DFT results

anatase TiO2 with 1 Pb for Ti and 2 F for O in 16 formula units, lowest arrangement found, stress-free, space group P-4m2 / r²SCAN+rVV10 (remark: not checked against measurements) / average Ti bond length 1.936 angstrom / Ti effective coordination number 5.8 / average Pb bond length 2.433 angstrom / Pb effective coordination number 6
hydroxylated wurtzite ZnO(0001) surface with a bridging OH density of 5.6 nm⁻², reaction O-H* + SiH(NMe2)3 → O-SiH(NMe2)2* + HNMe2 (first ligand exchange), 1.08 nm² supercell / rev-vdW-DF2//r²SCAN+rVV10 (remark: r2SCAN+rVV10 missed its lab check on barriers; a higher saddle may lie on the way; a more strongly bound state lies off this path; the polar slab has an unscreened field) / Ea, largest rise from a local minimum to a saddle point 0.53 eV